Computed values

With r2SCAN+rVV10, we obtain for LaYC (space group C2/m) a total magnetic moment per atom of 0.0 μB/atom.